[DFT (PBEsol)] FePt (P4/mmm, #123), cleavage fracture on (001) planes, CuAu-type (L1_0), complementary Fe and Pt terminations, layers 1.86 Å apart before cleavage: traction (at a rigid opening of 1.4 Å) = 20.0 GPa, traction (at a rigid opening of 1.9 Å) = 10.7 GPa, traction (at a rigid opening of 2.6 Å) = 3.79 GPa, traction (at a rigid opening of 3.6 Å) = 0.61 GPa
[r2SCAN meta-GGA] MoSi₂ (I4/mmm, #139), brittle cleavage along a (001) sheet of F solutes occupying Si lattice sites, C11b-type structure, F coverage 2.44 nm⁻² (1 per 4 in-plane primitive cells), neutral supercell, cut across a 1.33 Å interplanar gap, both faces Si-terminated: traction (at a rigid opening of 2.2 Å) = 3.97 GPa
[r2SCAN meta-GGA] CV (Fm3̄m, #225), cleavage fracture on (110) planes, both surfaces V–C terminated, initial interplanar distance 1.47 Å at the cleavage plane (remark: r2SCAN probably overstates the clean faces' magnetism): traction (at a rigid opening of 0.15 Å) = 30.4 GPa, traction (at a rigid opening of 0.3 Å) = 46.4 GPa, traction (at a rigid opening of 0.45 Å) = 52.6 GPa, traction (at a rigid opening of 0.53 Å) = 53.3 GPa, traction (at a rigid opening of 0.6 Å) = 52.8 GPa, traction (at a rigid opening of 0.8 Å) = 47.1 GPa
[r2SCAN meta-GGA] N₂OSi₂ (Cmc2₁, #36), cleavage fracture on (100) planes, sinoite structure, axes c < b < a, cut through an atomic plane whose atoms are shared between the two sides, O-terminated on both (remark: this cut was chosen for its relaxed work, and a flat one may break fewer bonds): traction (at a rigid opening of 1.4 Å) = 21.7 GPa, traction (at a rigid opening of 1.9 Å) = 9.64 GPa, traction (at a rigid opening of 2.6 Å) = 2.35 GPa, traction (at a rigid opening of 3.6 Å) = 0.45 GPa
[r2SCAN meta-GGA] TiN (Fm-3m), cleavage through a sheet of Ta on Ti sites in the (100) plane, 2.79 Ta per nm² or 1 per 4 primitive cells of the plane, neutral cell, cut between atomic planes 2.12 Å apart, with Ti and N outermost on both sides: traction (at a rigid opening of 2.2 Å) = 2.52 GPa